Relaxed structures from a DFT study of the aqueous half-reaction [WOF2(OH)2]⁻ + H2O + H⁺ + e⁻ ⇌ [WF2(OH)3(H2O)]⁻

They can include metastable forms and fragments. Learned potentials proposed many of the starting structures.

A dissolved species (2 F, 4 H, 4 O and 1 W atoms, charge -1, doublet), relaxed in B3LYP-D4 in a continuum of water:
11
pbc="F F F"
W -0.743 0.081 -0.503
F -0.01 -0.637 -2.211
F -1.197 -1.79 0.006
O -2.281 0.662 -1.04
O 0.464 1.622 -0.784
O 1.403 -0.96 0.116
O -0.734 0.518 1.426
H 0.576 2.196 -0.009
H 2.141 -0.356 -0.064
H 1.461 -1.146 1.067
H -1.08 -0.19 1.995

A dissolved species (2 F, 2 H, 3 O and 1 W atoms, charge -1, doublet), relaxed in B3LYP-D4 in a continuum of water:
8
pbc="F F F"
W -0.131 0.376 0.039
F 1.383 1.627 -0.102
F -1.014 -1.387 0.065
O -1.459 1.453 0.282
O 0.268 -0.023 -1.843
O 0.765 -0.219 1.684
H -0.207 -0.796 -2.192
H 0.395 -1.031 2.065

A dissolved species (2 F, 4 H, 4 O and 1 W atoms, charge -1, doublet), relaxed in B3LYP-D4 in a continuum of water:
11
pbc="F F F"
W 0.553 -0.37 -0.656
F 0.894 1.3 -1.688
F 2.289 -0.038 0.262
O 1.016 -1.565 -1.816
O 0.089 -1.443 0.939
O -1.355 -0.051 -1.065
O 0.09 1.458 0.935
H -0.842 -1.695 1.043
H -2.004 -0.583 -0.578
H 0.052 1.137 1.851
H -0.783 1.851 0.774

A dissolved species (2 F, 2 H, 3 O and 1 W atoms, charge -1, doublet), relaxed in B3LYP-D4 in a continuum of water:
8
pbc="F F F"
W 0.317 0.313 -0.226
F -1.002 1.518 -1.066
F 0.962 1.983 0.605
O 0.844 -0.494 1.485
O -1.146 -1 -0.217
O 1.463 -0.179 -1.418
H 0.431 -1.355 1.663
H -1.87 -0.786 -0.827

A dissolved species (2 F, 2 H, 3 O and 1 W atoms, charge -1, doublet), relaxed in B3LYP-D4 in a continuum of water:
8
pbc="F F F"
W 0.418 0.236 -0.342
F 0.701 2.19 -0.256
F -0.054 0.636 -2.217
O -0.169 0.481 1.516
O -0.92 -1.187 -0.559
O 1.967 -0.52 -0.312
H -1.269 -1.594 0.25
H -0.676 -0.241 1.92

A dissolved species with 12 outer waters (2 F, 28 H, 16 O and 1 W atoms, charge -1, doublet), relaxed in B3LYP-D4 in a continuum of water:
47
pbc="F F F"
W -0.452 -0.666 -0.642
F 0.662 -0.381 -2.277
F -0.871 -2.484 -1.387
O -1.91 0.118 -1.115
O 0.572 0.842 0.176
O 1.497 -1.903 -0.158
O -0.899 -1.277 1.194
H 0.656 0.791 1.152
H 2.395 -1.495 -0.295
H 1.494 -2.256 0.744
H -1.129 -2.226 1.353
O -2.838 0.28 2.31
H -2.137 -0.298 1.914
H -2.541 0.442 3.218
O 3.005 -1.365 -3.267
H 2.109 -1.057 -3.016
H 3.505 -1.265 -2.43
O 2.955 1.735 -0.709
H 3.282 2.362 -0.047
H 2.056 1.458 -0.384
O -3.102 2.621 0.91
H -2.225 2.849 0.514
H -2.962 1.779 1.412
O -4.031 4.606 2.557
H -3.663 3.889 1.984
H -3.358 4.744 3.24
O -1.462 -3.91 1.788
H -1.006 -4.135 2.613
H -0.957 -4.376 1.078
O -0.679 3.224 -0.243
H -0.182 3.887 0.259
H -0.184 2.376 -0.106
O 3.885 -0.783 -0.683
H 4.644 -0.942 -0.102
H 3.688 0.192 -0.64
O 4.073 0.414 -5.08
H 4.612 -0.122 -5.68
H 3.695 -0.235 -4.436
O -0.16 -4.888 -0.431
H -0.331 -4.021 -0.861
H 0.803 -4.927 -0.326
O -4.873 2.115 -1.137
H -4.245 2.308 -0.398
H -5.588 2.758 -1.026
O 0.632 0.106 2.941
H 0.083 -0.547 2.438
H 1.482 -0.337 3.083

A dissolved species with 12 outer waters (2 F, 28 H, 16 O and 1 W atoms, charge -1, doublet), relaxed in B3LYP-D4 in a continuum of water:
47
pbc="F F F"
W -1.222 0.365 -0.814
F -0.725 -0.464 -2.549
F -1.863 -1.431 -0.274
O -2.752 1.081 -1.247
O 0.072 1.807 -1.272
O 0.729 -0.772 -0.211
O -1.125 0.867 1.103
H 0.424 2.295 -0.497
H 1.511 -0.183 -0.038
H 0.59 -1.28 0.632
H -0.466 1.548 1.336
O 1.378 -4.538 0.864
H 2.023 -4.954 1.457
H 1.016 -3.774 1.374
O 2.463 -2.878 -1.085
H 2.14 -3.555 -0.445
H 1.814 -2.15 -0.985
O -3.222 0.028 2.563
H -3.917 0.072 1.868
H -2.425 0.402 2.105
O 0.387 -2.253 2.043
H -0.548 -2.31 2.383
H 0.913 -1.919 2.785
O -0.439 3.562 -3.3
H -0.129 4.429 -2.998
H -0.228 2.943 -2.556
O 4.519 -1.555 0.17
H 3.821 -2.108 -0.268
H 4.641 -1.95 1.046
O 1.203 2.537 1.208
H 1.587 3.383 1.483
H 1.961 1.952 0.982
O -2.176 -2.451 2.875
H -2.619 -1.564 2.79
H -2.269 -2.696 3.808
O -3.212 3.202 -3.067
H -2.263 3.416 -3.213
H -3.172 2.462 -2.429
O -4.938 0.256 0.338
H -4.235 0.584 -0.264
H -5.573 0.985 0.397
O 2.445 1.304 -2.514
H 1.537 1.496 -2.168
H 2.743 2.135 -2.915
O 2.983 0.727 0.119
H 3.614 -0.027 0.216
H 3 0.974 -0.836

A dissolved species with 12 outer waters (2 F, 26 H, 15 O and 1 W atoms, charge -1, doublet), relaxed in B3LYP-D4 in a continuum of water:
44
pbc="F F F"
W 0.606 2.21 -0.193
F 2.289 3.195 -0.4
F -0.735 0.715 -0.006
O -0.51 3.53 -0.155
O 1.043 1.416 -1.925
O 1.352 1.625 1.508
H 0.514 0.646 -2.273
H 0.879 0.942 2.051
O -0.141 -0.8 -2.963
H -1.032 -0.868 -2.549
H 0.417 -1.466 -2.504
O -2.592 -0.65 -1.626
H -2.129 -0.013 -1.052
H -2.665 -1.454 -1.064
O 3.344 -0.219 -1.439
H 3.577 -0.004 -0.503
H 2.629 0.416 -1.656
O -2.378 3.476 2.121
H -2.45 2.507 2.255
H -1.755 3.561 1.376
O 0.024 -1.873 0.639
H -0.21 -0.967 0.357
H 0.668 -2.169 -0.048
O -2.503 -2.761 0.212
H -2.57 -3.704 0
H -1.543 -2.581 0.393
O 0.209 -0.352 3.06
H 0.287 -1.06 2.39
H -0.725 -0.053 2.971
O 3.844 0.494 1.196
H 2.969 0.92 1.371
H 3.87 -0.274 1.786
O 1.689 -2.355 -1.486
H 2.39 -1.648 -1.458
H 2.138 -3.176 -1.737
O 2.585 2.541 -3.895
H 3.468 2.169 -3.754
H 2.036 2.144 -3.177
O -2.277 0.654 2.292
H -2.972 -0.046 2.231
H -1.843 0.652 1.416
O -4.078 -1.411 2.007
H -4.171 -1.921 2.826
H -3.549 -1.987 1.404

A dissolved species with 12 outer waters (2 F, 26 H, 15 O and 1 W atoms, charge -1, doublet), relaxed in B3LYP-D4 in a continuum of water:
44
pbc="F F F"
W -1.889 0.764 0.428
F -0.588 2.215 0.795
F -2.577 -1.011 -0.125
O -3.36 1.544 0.899
O -1.365 0.999 -1.434
O -0.9 -0.211 1.811
H -1.793 0.407 -2.105
H -1.151 -1.15 1.997
O 0.021 -2.042 -3.231
H 0.574 -1.291 -2.93
H -0.212 -2.495 -2.387
O 1.222 0.229 3.536
H 0.412 0.19 2.976
H 1.919 0.527 2.91
O -2.338 -0.647 -3.402
H -2.398 -0.182 -4.25
H -1.507 -1.184 -3.458
O 1.522 -2.482 3.142
H 2.078 -2.953 3.781
H 1.493 -1.537 3.439
O 2.455 4.93 -1.539
H 2.262 4.066 -1.102
H 3.242 5.264 -1.082
O 1.387 -1.402 0.546
H 0.659 -0.876 0.943
H 1.667 -1.976 1.288
O 1.886 2.506 -0.34
H 1.814 1.781 -1.001
H 1 2.511 0.079
O -0.651 -2.956 -0.656
H 0.126 -2.485 -0.283
H -1.384 -2.319 -0.537
O 3.098 0.743 1.484
H 2.702 -0.051 1.072
H 2.763 1.472 0.914
O -1.126 -2.92 2.379
H -0.198 -2.898 2.708
H -1.049 -3.244 1.464
O 1.267 0.199 -1.871
H 1.462 -0.386 -1.114
H 0.336 0.49 -1.716
O -4.647 2.806 -1.366
H -4.001 2.665 -2.075
H -4.232 2.391 -0.584
